Ag₄Ga₄Mg (space group R3c)
functional: GGA-PBE
density: 7.36 g/cm³
cohesive energy: 2.48 eV/atom
states at Fermi level: 0.37 per eV per atom

LuO₃Sm (space group Pnma)
functional: GGA-PBE
energy of formation: -3.42 eV/atom

BaFeH₈ (space group I4̄m2)
functional: HSE
volume: 9.2 Å³/atom

Li₂S₄SiZn (space group Pc)
functional: r2SCAN+rVV10
density: 2.55 g/cm³
energy above competing phases: -25 meV/atom
cohesive energy: 3.93 eV/atom

AuRbSe₂ (space group Pmmm)
functional: HSE
calculated least direct gap: 1.56 eV
density: 5.58 g/cm³
energy above competing phases: 29 meV/atom

AgCs₂CuO₄ (space group Amm2)
functional: HSE
calculated band gap: 2.82 eV

O₄PtRh (space group P2₁/c)
functional: r²SCAN
remark: the magnetic order is undecided
largest atomic moment: 0.39 μB
magnetisation: 0.18 T
size of the spin polarisation at Fermi level: 82 %
lead of parallel spins over the best other order: 2.3 meV per magnetic atom

BCoNi₂O₅ (space group P2/m)
functional: r²SCAN
density: 5.56 g/cm³
energy above competing phases: 5 meV/atom
cohesive energy: 5.45 eV/atom